Computed values

DFT-LDA predicts that SSbScSe₂ in Pm, No. 6 (remark: doubtful: it includes the strain energy of another functional's geometry) has an energy of mixing from ScSbSe3 and ScSbS3 in the P21/m structure of 5.934 meV/atom.